## the reaction Ir(EtCp)(chd)* + O* → Ir(cyclo[C(CHCH3)CHCHCHCH])(chd)* + OH* on Ir(211), chd: 1,3-cyclohexadiene
optB88-vdW//rev-vdW-DF2 results
remark: this method puts whole depositions too far uphill
energy of reaction with all species adsorbed separately: -0.97 eV

## surface reaction SiI2OH_ads → SiI2_ads + OH_ads on Mo3Si(110), Si termination
rev-vdW-DF2 results
remark: not checked against measurements
energy of reaction with all species adsorbed separately: 0.40 eV

## reaction cyclo[CH2CHCHCHCHCH]* → C6H6* + H* on Si-terminated hexagonal MoSi2(10-11)
rev-vdW-DF2 results
remark: not checked against measurements
energy of reaction with all species adsorbed separately: -0.34 eV

## reaction Ru(C2H5)Cp(CO)2* → Ru(C2H4)Cp(CO)2* + H* on Ru(10-11)
RPBE//rev-vdW-DF2 results
remark: this method puts whole depositions too far uphill; a ligand is bound by another atom than usual
energy of reaction with all species adsorbed separately: -1.64 eV